{"compound": "CdAl₂I₈", "space_group": "C2/m, no. 12", "method": "r2SCAN+rVV10", "minimum aluminum–iodine bond distance d_min [angstrom]": 2.50, "minimum cadmium–iodine bond distance d_min [angstrom]": 2.97}
{"compound": "YHf₂Ga₉", "space_group": "P4/mmm, no. 123", "method": "DFT (r2SCAN)", "shortest Ga–Ga bond length [angstrom]": 2.85, "minimum hafnium–gallium bond distance d_min [angstrom]": 2.86, "minimum yttrium–gallium bond distance d_min [angstrom]": 2.92}
{"compound": "TaNb2W8", "space_group": "C2/m", "method": "DFT (r2SCAN)", "shortest W–W bond length [angstrom]": 2.74, "minimum niobium–tungsten bond distance d_min [angstrom]": 2.77, "minimum tantalum–tungsten bond distance d_min [angstrom]": 2.77}
{"compound": "KNaZnP₂O₇", "space_group": "P2₁/c, no. 14", "method": "DFT (r2SCAN)", "minimum phosphorus–oxygen bond distance d_min [angstrom]": 1.50, "minimum zinc–oxygen bond distance d_min [angstrom]": 1.93, "minimum sodium–oxygen bond distance d_min [angstrom]": 2.28, "minimum potassium–oxygen bond distance d_min [angstrom]": 2.82}
{"compound": "ZrVMn", "space_group": "Amm2, no. 38", "method": "DFT (r2SCAN)", "shortest V–V bond length [angstrom]": 2.51, "minimum vanadium–manganese bond distance d_min [angstrom]": 2.55, "minimum zirconium–vanadium bond distance d_min [angstrom]": 2.97, "minimum zirconium–manganese bond distance d_min [angstrom]": 2.98}
{"compound": "K4PaPu3O12", "space_group": "I4/mmm", "method": "DFT (r2SCAN)", "minimum protactinium–oxygen bond distance d_min [angstrom]": 2.03, "minimum plutonium–oxygen bond distance d_min [angstrom]": 2.05, "minimum potassium–oxygen bond distance d_min [angstrom]": 3.03}
{"compound": "BaLa₂YRu", "space_group": "P4/mmm, no. 123", "method": "DFT (r2SCAN)", "minimum lanthanum–ruthenium bond distance d_min [angstrom]": 2.81, "minimum yttrium–ruthenium bond distance d_min [angstrom]": 2.87, "minimum barium–yttrium bond distance d_min [angstrom]": 3.98}
{"compound": "Mg₅Rh₆P", "space_group": "Immm, no. 71", "method": "DFT (r2SCAN)", "minimum rhodium–phosphorus bond distance d_min [angstrom]": 2.46, "minimum magnesium–rhodium bond distance d_min [angstrom]": 2.58}
{"compound": "FeRu₄Ir₃", "space_group": "Pmn2₁, no. 31", "method": "DFT (r2SCAN)", "minimum ruthenium–iridium bond distance d_min [angstrom]": 2.64, "shortest Ru–Ru bond length [angstrom]": 2.64, "minimum iron–iridium bond distance d_min [angstrom]": 2.65}
{"compound": "Sr₂GaGe₆", "space_group": "C2/m, no. 12", "method": "DFT (r2SCAN)", "shortest Ge–Ge bond length [angstrom]": 2.46, "minimum gallium–germanium bond distance d_min [angstrom]": 2.60, "minimum strontium–germanium bond distance d_min [angstrom]": 3.25}
{"compound": "Ca8Rh2Sn", "space_group": "C2/m", "method": "DFT (r2SCAN)", "minimum calcium–rhodium bond distance d_min [angstrom]": 2.93, "minimum calcium–tin bond distance d_min [angstrom]": 3.30}
{"compound": "Au₃SnSb₃", "space_group": "P1̄, no. 2", "method": "r2SCAN+rVV10", "minimum gold–antimony bond distance d_min [angstrom]": 2.71, "minimum gold–tin bond distance d_min [angstrom]": 2.78}